1. InAlSe3 (No. 12): GGA-PBEsol (remark: doubtful: the gap is so narrow that the bands may be crossed or inverted) computed band gap 0.07 eV
2. Na6ZnGa2 (No. 166): PET-MAD-S 1.6 (machine-learned potential) lowest optical phonon at the zone centre (negative if imaginary) 45.89 cm⁻¹
3. ordered Ge0.5Si0.5O2 (No. 216): GGA-PBEsol energy of formation -2.22 eV/atom
4. HfTi3Si2Ge2 (Pm), -2% uniaxial strain along [100]: GGA-PBE density of states within about 0.2 eV of the Fermi level 0.292 states/eV per atom, energy relative to the unstrained cell 4.859 meV/atom, uniaxial stress, positive in tension -4.909 GPa
5. CaPbSn2O6 (No. 123): SevenNet-0 (machine-learned potential) volume 13.7 Å³/atom
6. MnNbAs2 (No. 164), (0001)-plane biaxial strain: -1%: MACE-MPA-0 (machine-learned potential) volume 16.8 Å³/atom
7. Bi3Sb2Te5 (No. 166), external pressure of 6 GPa: revPBE density of states within about 0.2 eV of the Fermi level 0.522 states/eV per atom
8. Ga2SeS (P63mc): HSE06@PBE computed smallest direct gap 1.991 eV
9. ordered K0.5Na0.5LiSe (No. 99), (001)-plane biaxial strain: -1%: GGA-PBE volume 22.8 Å³/atom
10. Zr3CN (No. 148), (0001)-plane biaxial strain: -2%: PW91 computed band gap 0.00 eV
11. SrMgS2 (No. 166), uniaxially strained by +1% along [11-20]: PET-MAD-S 1.6 (machine-learned potential) volume 22.4 Å³/atom
12. CuIn2Al3O8 (No. 8): SevenNet-l3i5 (machine-learned potential) bulk modulus 147 GPa
13. ordered Mg0.125Zn0.875S0.75Se0.25 (No. 156), (0001)-plane biaxial strain: +3%: r²SCAN strain normal to the (0001) plane -1.845 %
14. Ru3CoNi4 (No. 10): GGA-PBEsol lattice constant a 4.425 Å, lattice constant b 2.527 Å, lattice constant c 8.409 Å, density 10.69 g/cm³, mean distance to the nearest neighbour 2.513 Å, β of the conventional cell 99.50 °
15. SnGeO4 (Cmmm), -1% biaxial strain in the (001) plane: GGA-PBEsol computed band gap 0.67 eV
16. Ga2AlP2As (No. 119): GFN1-xTB (tight binding) lowest optical phonon at the zone centre (negative if imaginary) 72.09 cm⁻¹